Computed values

Within r2SCAN meta-GGA, the (001) facet of B11 ZrAg is found to have a workfunction of 4.21 eV. Within r2SCAN meta-GGA, SrPt3Al2 [P6/mmm] is found to have a shear elastic modulus of 75 GPa and an elastic modulus of 192 GPa. Within r2SCAN meta-GGA, the (111) facet of Ti6Ni7Ga16 [Fm-3m] (non-spin-polarized) is found to have a surface energy of 1.47 J/m^2. The (112) facet of Ca5Pt3 [I4/mcm] was studied in r2SCAN+rVV10 (remark: perhaps lowered by a distortion), where its surface energy equals 0.86 J/m^2. The (11-20) facet of BaCu4As2 [R-3m] was studied in r2SCAN meta-GGA, where its workfunction equals 3.50 eV. Within r2SCAN, from the Fermi surface, Ca2Rh2Zn [Immm] is found to have an average plasma frequency of 4.05 eV. Within r2SCAN+rVV10, 1T-SnSe2 [P-3m1] is found to have an energy barrier for interlayer sliding of 2.14 meV/Å^2 and an energy barrier for interlayer sliding at the more resistant gap if two exist of 2.14 meV/Å^2. Ca2H3Br [P-3m1] was studied in r2SCAN meta-GGA, where its formation energy from the elements equals -1.09 eV atom⁻¹. Within r2SCAN meta-GGA, Zr3CoGa3 [C2/m] is found to have a bulk modulus K of 122 GPa. PbSn3Te4 [Pm-3m] was studied in HSE06 hybrid DFT, where its calculated min. direct gap equals 0.21 eV and its calculated Eg^SOC equals 0.00 eV. Within r2SCAN meta-GGA, Zn16IrSi15O48 [P1] is found to have a mean atomic volume of 11.2 Å^3/atom. Within r2SCAN meta-GGA, LiB [P63/mmc] is found to have a formation energy from the elements of -0.21 eV atom⁻¹. Within r2SCAN meta-GGA, the (20-3) facet of MgInF5 [C2/c] (remark: perhaps lowered by a distortion) is found to have a surface energy of 0.29 J/m^2. Within HSEsol, Cs12YHg12Sb11Se36 [Cm] (non-spin-polarized) is found to have a calculated band-gap energy of 1.85 eV. The (131) facet of Ta2Nb3B6 [Cmmm] was studied in r2SCAN meta-GGA, where its surface energy equals 2.94 J/m^2. Within r2SCAN meta-GGA, a neutral missing Fe atom (VFe) in L10 FePt [P4/mmm] (Fe-rich chemical potentials) is found to have an E_form of 1.49 eV.